Calculated properties

crystal, space group, system, functional, remark, result
NbBi, No. 109, "+1.6% (001) biaxial strain, out-of-plane dimension fixed", PBE, -, ΔE vs. the undeformed cell 9.227 meV/atom; average in-plane stress (σ_xx + σ_yy)/2 (tensile > 0) 4.036 GPa
10H-ZnS, -, -3% [11-20] uniaxial strain, PBEsol, -, ΔE vs. the undeformed cell 5.638 meV/atom; σ_uniaxial (tensile > 0) -2.969 GPa
Mg2CdZn3Se6, No. 156, +1% biaxial strain parallel to (11-20), CHGNet 0.3.0+D3(BJ) (machine-learned potential), -, ΔE vs. the undeformed cell 0.902 meV/atom; average in-plane stress (σ_xx + σ_yy)/2 (tensile > 0) 0.594 GPa
NiSnO2Cl2, -, "nanosheet, -0.75% uniaxial strain along the shortest lattice vector", SevenNet-0 (machine-learned potential), -, ΔE vs. the undeformed cell 0.337 meV/atom; uniaxial stress as force per unit width (positive for tension) -0.632 N/m
YScSi2O7, No. 5, shear strain of +3.6% between the [010] and [100] directions, LDA, -, ΔE vs. the undeformed cell 2.856 meV/atom; shear component of the stress tensor 2.147 GPa
PbHfO3, R3m, +1% biaxial strain in the (0001) plane, PET-OMat-S (machine-learned potential), -, ΔE vs. the undeformed cell 2.489 meV/atom; average in-plane stress (σ_xx + σ_yy)/2 (tensile > 0) 2.688 GPa
TiMoSeTe3, No. 156, -3% [11-20] uniaxial strain, rev-vdW-DF2, -, ΔE vs. the undeformed cell 3.107 meV/atom; σ_uniaxial (tensile > 0) -1.496 GPa
Pd3Ni5, No. 6, "+2.4% (001) biaxial strain, out-of-plane dimension fixed", SevenNet-0 (machine-learned potential), -, ΔE vs. the undeformed cell 20.68 meV/atom; average in-plane stress (σ_xx + σ_yy)/2 (tensile > 0) 10.10 GPa
BaSrTi2O6, No. 123, -1.5% [001] uniaxial strain, rigid-ion Morse (force field), -, ΔE vs. the undeformed cell 1.382 meV/atom; σ_uniaxial (tensile > 0) -2.390 GPa
Nb3V3As2, No. 155, -0.8% [11-20] uniaxial strain, PBE, -, ΔE vs. the undeformed cell 0.731 meV/atom; σ_uniaxial (tensile > 0) -1.800 GPa
ScAlN2, R3m, +0.75% biaxial strain in the (10-10) plane, PET-OMat-S (machine-learned potential), -, ΔE vs. the undeformed cell 1.407 meV/atom; average in-plane stress (σ_xx + σ_yy)/2 (tensile > 0) 2.291 GPa
ordered InP0.8As0.2, No. 44, +3% [010] uniaxial strain, PBE+D4, -, ΔE vs. the undeformed cell 5.835 meV/atom; σ_uniaxial (tensile > 0) 2.299 GPa
zeta′-Au5Sn, -, -2.25% biaxial strain parallel to (0001), PBE, doubtful, ΔE vs. the undeformed cell 10.50 meV/atom
GaSbSe2Te, -, "nanosheet, +4.5% equibiaxial in-plane strain", PET-MAD-S 1.6 (machine-learned potential), -, ΔE vs. the undeformed cell 30.38 meV/atom; average in-plane stress (tensile positive) 3.760 N/m
tetragonal BaTiO3, -, +2.4% [110] uniaxial strain, SevenNet-l3i5 (machine-learned potential), -, ΔE vs. the undeformed cell 5.222 meV/atom; σ_uniaxial (tensile > 0) 5.204 GPa
ordered In0.4Al0.6As, No. 160, +3% biaxial strain parallel to (0001), GFN1-xTB (tight binding), -, ΔE vs. the undeformed cell 11.34 meV/atom; average in-plane stress (σ_xx + σ_yy)/2 (tensile > 0) 2.494 GPa
Ba4PbTi5O15, No. 123, +1.5% biaxial strain parallel to (001), PET-MAD-S 1.6 (machine-learned potential), -, ΔE vs. the undeformed cell 5.594 meV/atom; average in-plane stress (σ_xx + σ_yy)/2 (tensile > 0) 4.607 GPa
Ta2NbN3, Imm2, +2.4% biaxial strain in the (001) plane, MACE-MPA-0 (machine-learned potential), -, ΔE vs. the undeformed cell 17.76 meV/atom; average in-plane stress (σ_xx + σ_yy)/2 (tensile > 0) 10.06 GPa
ordered Ga0.5Al0.5Sb, No. 8, +1.6% [001] uniaxial strain, LDA, -, ΔE vs. the undeformed cell 1.515 meV/atom; σ_uniaxial (tensile > 0) 1.107 GPa
tetragonal SiS2, No. 122, -1.5% biaxial strain parallel to (001), PET-OMat-S (machine-learned potential), -, ΔE vs. the undeformed cell 0.734 meV/atom; average in-plane stress (σ_xx + σ_yy)/2 (tensile > 0) -0.324 GPa
Sr2GaSbO6, No. 225, +2% biaxial strain parallel to (110), RPBE, -, ΔE vs. the undeformed cell 8.382 meV/atom; average in-plane stress (σ_xx + σ_yy)/2 (tensile > 0) 4.897 GPa
HfWO5, Pmn21, "-1.5% uniaxial strain along [100], other dimensions held", RPBE, -, ΔE vs. the undeformed cell 3.120 meV/atom; σ_uniaxial (tensile > 0) -4.628 GPa
NbP, No. 109, "+1.5% (100) biaxial strain, out-of-plane dimension fixed", PET-MAD-S 1.6 (machine-learned potential), -, ΔE vs. the undeformed cell 8.261 meV/atom; average in-plane stress (σ_xx + σ_yy)/2 (tensile > 0) 5.405 GPa
Sn3ZnO4, No. 25, -2.25% biaxial strain parallel to (001), MACE-MPA-0+D3(BJ) (machine-learned potential), -, ΔE vs. the undeformed cell 8.139 meV/atom; average in-plane stress (σ_xx + σ_yy)/2 (tensile > 0) -3.249 GPa
ilmenite-type ZnTiO3, No. 148, -2.4% biaxial strain parallel to (11-20), PBEsol, -, ΔE vs. the undeformed cell 11.80 meV/atom; average in-plane stress (σ_xx + σ_yy)/2 (tensile > 0) -7.509 GPa
hexagonal Laves phase YOs2, -, -1.5% biaxial strain parallel to (0001), PET-OMAD-S (machine-learned potential), -, ΔE vs. the undeformed cell 6.878 meV/atom; average in-plane stress (σ_xx + σ_yy)/2 (tensile > 0) -4.448 GPa
SnCdSe2, No. 123, +2.4% [001] uniaxial strain, PET-OMAD-S (machine-learned potential), -, ΔE vs. the undeformed cell 4.207 meV/atom; σ_uniaxial (tensile > 0) 2.247 GPa
ordered Mg0.75Zn0.25O, No. 221, +1% [110] uniaxial strain, PBE+D3, -, ΔE vs. the undeformed cell 0.822 meV/atom; σ_uniaxial (tensile > 0) 2.641 GPa
Fe3Co2Pt, No. 123, -1.5% biaxial strain parallel to (001), PBEsol, doubtful, ΔE vs. the undeformed cell 1.869 meV/atom
BiSb3Te6, Cm, +2% biaxial strain in the (100) plane, PBE+D3(BJ), -, ΔE vs. the undeformed cell 3.246 meV/atom; average in-plane stress (σ_xx + σ_yy)/2 (tensile > 0) 0.794 GPa
ordered W0.5Mo0.5O3, No. 129, -0.5% biaxial strain parallel to (001), SevenNet-l3i5 (machine-learned potential), -, ΔE vs. the undeformed cell 0.855 meV/atom; average in-plane stress (σ_xx + σ_yy)/2 (tensile > 0) -1.868 GPa
GaS, -, "nanosheet, +4.8% equibiaxial in-plane strain", PBE, -, ΔE vs. the undeformed cell 35.75 meV/atom; average in-plane stress (tensile positive) 3.891 N/m